Calculated properties

[PBEsol] Ga4N3As (P3m1), +1.5% biaxial strain in the (10-10) plane: electronic density of states near the Fermi level (within about 0.2 eV) = 0.147 states/eV per atom, average of the two in-plane principal stresses (tension taken as positive) = 3.777 GPa
[HSE06+D3] PbBrI (R-3m), -1% isotropic strain within the (0001) plane: V/N = 40.2 Å^3/atom
[PBEsol] CsRbIn2Br6 (Cm): shear modulus (VRH average) = 2.88 GPa, E_Hill = 7.43 GPa, maximum zone-centre vibrational frequency of the computational cell = 226.8 cm^-1, ΔH_mix relative to CsInBr3 (Imm2) and RbInBr3 (Imm2) = 0.616 meV atom⁻¹, Poisson's ratio (Hill) = 0.291, polycrystalline P-wave velocity = 1.629 km s⁻¹
[PET-MAD-S 1.6 (machine-learned potential)] L12 TaIr3, under 6 GPa: lowest ω_opt(Γ) (< 0 if imaginary) = 142.7 cm^-1
[PET-OMAD-S (machine-learned potential)] SrTiPt2Ga (I-4m2), -1% biaxial strain in the (001) plane: lowest ω_opt(Γ) (< 0 if imaginary) = 94.42 cm^-1
[SG4] LiAgGa2S4 (I-4) (remark: doubtful): mh* (harmonic average over directions) = 1.733 mₑ
[HSE06] CsPbI3 (cesium lead iodide) (I4/mcm): computed energy band gap = 2.07 eV
[PBEsol] CaAg2GeSi (I4mm): formation energy per atom = -0.35 eV/atom
[HSE06] InGaAl2N4 (I-4), +3% isotropic strain within the (001) plane: computed minimum vertical band gap = 3.058 eV
[HSE06] TiNiZnIn (F-43m): elastic stiffness coefficient c44 = 73.29 GPa, Poisson's ratio (Hill) = 0.346, polycrystalline P-wave velocity = 4.899 km s⁻¹, transverse elastic wave velocity in the polycrystal = 2.376 km s⁻¹, Debye temperature from elastic wave velocities = 321.6 K
[r²SCAN+D3(BJ)-ATM] Al6GaP4As3 (R3m): mh* (harmonic average over directions) = 0.322 mₑ
[r2SCAN] Ga2Si2S3O3 (P1), fixed Al2Si2S3O3 cell: mean NN distance = 1.857 Å, mean bond length between the Ga site and its 3 nearest neighbours = 2.012 Å
[r²SCAN+rVV10] HPbSeCl (C2/m): calculated density = 5.514 g/cm3, mean NN distance = 2.115 Å, lattice parameter along the a axis = 11.06 Å, lattice constant b = 4.284 Å, c-axis length = 9.025 Å, conventional unit-cell parameter β = 114.7 degrees
[LDA] TlCdRhBr6 (P312), fixed TlCdRhCl6 cell: computed energy band gap = 1.18 eV
[r2SCAN] ZrP (Fm-3m): electronic density of states near the Fermi level (within about 0.4 eV) = 0.454 states/eV per atom, maximum zone-centre vibrational frequency of the computational cell = 342.1 cm^-1
[r2SCAN] Ti5Ga (Cmmm): electronic density of states near the Fermi level (within about 0.2 eV) = 1.157 states/eV per atom
[r²SCAN+D3(BJ)] ordered HfSe0.75S1.25 (P3m1): V/N = 23.5 Å^3/atom
[PBEsol] TaNbRu4Pt2 (I4/mmm): formation energy per atom = -0.44 eV/atom
[PBEsol] Cd2Hg3STe4 (Cm), uniaxially strained by -2.4% along [010], zero transverse strain (remark: without LO-TO splitting): highest optical phonon frequency at Γ = 265 cm^-1
[MACE-MPA-0 (machine-learned potential)] PtPdNi4 (F-43m), fixed MnPdNi4 cell: lowest ω_opt(Γ) (< 0 if imaginary) = 58.90 cm^-1
[SOGGA11] Sn2GeSe3 (P3m1) (remark: doubtful: differences from other cells or methods may come from unequal k-meshes, smearings or other settings): lowest ω_opt(Γ) (< 0 if imaginary) = 79.50 cm^-1
[LDA] MgZnSi2P4 (Cm): formation energy per atom = -0.31 eV/atom
[BEEF-vdW] Au4MnCu (P2/m): V/N = 17.1 Å^3/atom
[HSE06] Au3Ag (Pmm2), at 1.5 GPa: lowest ω_opt(Γ) (< 0 if imaginary) = 47.76 cm^-1